{"compound": "Ti₃Pt₃Pb₂Si", "space_group": "P3m1", "method": "SCAN+rVV10", "calculated band gap [eV]": 0.96}
{"compound": "MgAgAuGeS₄", "space_group": "I4̄", "method": "PBEsol+D3(BJ)", "mean electron effective mass [electron masses]": 0.14}